Compound; Case; Functional; Remark; Molecular adsorption energy (negative if bound) [eV]
bare TiN(100); "Mo(CO)6 adsorbed on a full inhibitor layer of pivalic acid (bound by tBuCOOH → C5H9O2* + ½ H2; 3.9 per nm²), 1.78 nm² cell"; optB88-vdW//r2SCAN+rVV10; "not checked against measurements; its electronic state is in doubt; the reference layer relaxed to a lower form"; -0.53
amorphous HfO2 with 6.7 OH/nm²; Si3H8 adsorbed, lateral cell area: 1.19 nm²; optB88-vdW//r2SCAN+rVV10; "not checked against measurements; one patch of a glass that a learned potential made"; -0.88